DFT results

Compound	Space group	Method	Result
AlCoF₅	No. 71	r2SCAN+U	gap to the next-higher conduction band in the same spin channel 0.87 eV; m_h* (DOS) 39 m₀; effective DOS N_v (T = 300 K) 6.2e+21 cm⁻³; separation of the two highest valence bands in the VBM spin channel 0.44 eV
V₃Na₂SeS₆	No. 38	r2SCAN	gap to the next-higher conduction band in the same spin channel 0.45 eV; m_h* (DOS) 6.2 m₀; effective DOS N_v (T = 300 K) 3.9e+20 cm⁻³